DFT results

With BEEF-vdW on rev-vdW-DF2 geometries, we obtain for an ordered monolayer of the phosphonic acid C11H23O3P (R-PO(OH)2 → RPO3H* + ½ H2, R = undec-10-enyl) on bare Cu(111) (5.21 molecules per nm², 2 per cell) (remark: this kind of calculation missed its lab check; such changes were mostly too negative) a work function change upon coating of -0.53 eV.